First-principles data

| Crystal | System | Method | Remark | Hf 4f7/2 BE (vs. E_vac of the adsorbate-free surface, one-point calibration to experiment) [eV] |
|---|---|---|---|---|
| OH-terminated m-HfO2(-111) (terminal OH: 2.3 nm⁻², bridging OH: 2.3 nm⁻²) | surface Hf atom (bonded to 7 O, and to Br of the adsorbate; 2.2 Å below the adsorbate-free surface's top heavy atom; one of 2 alike) beside intact adsorbed SiBr4, coverage 0.76 per nm² | HSE06 ΔSCF on r²SCAN+rVV10 geometries | its lab check passed, but had no case like this; partly dissociated, with a bond stretched by over 18%; its calibration, in a metal, may not carry over; at best metastable, as a reacted form is lower; less sure for a transition metal in a compound | 21.46 |